Simulation summary

The recoil ejection of HfF from the surface of amorphous HfO2 with 6.7 OH per nm², then modified (OH replaced by F: 6.7 per nm²) (kick along the outward normal to the group HfF as a whole with ligands that it shared with its neighbours, which has 4 Hf-O, 2 Hf-F and 1 F-Hf bonds to the surface and whose Hf lies 3.49 Å below the highest atom, 1.19 nm² cell at 0 K) was studied in r2SCAN+rVV10 on r2SCAN geometries (remark: not checked against measurements; a learned potential made the glass), where its E_removal (neutral HfF to infinite separation, unrelaxed) equals 22.13 eV.